DFT results

According to RPBE on r2SCAN+rVV10 geometries, a shorted capacitor of polar (Pca21) Hf0.5Zr0.5O2 (001) between W(110) electrodes (8 cation planes thick, ordered alloy, bcc W strained to fit the film, abrupt single-domain model, polarization counted from cubic fluorite, with 1/2 N added for each outermost cation at its top interface, polarized away from the top interface) (remark: not checked against measurements) has a shift in the top-electrode electron injection barrier, referenced to the stoichiometric interface of 0.16 eV.